compound, space group, system, theory, remark, formation energy [eV]
Mo12IrNiAl2, Pmm2, "neutral Al vacancy (site 1 of 2), 32-atom cell, from the pure elements", r2SCAN+SOC, doubtful: it includes the strain energy of another functional's geometry, 3.98
Ta2Nb2MoP5, P-6m2, "neutral point defect Ta(i), 30-atom host supercell, chemical potentials taken from the elemental phases", N12, doubtful: it includes the strain energy of another functional's geometry, 6.10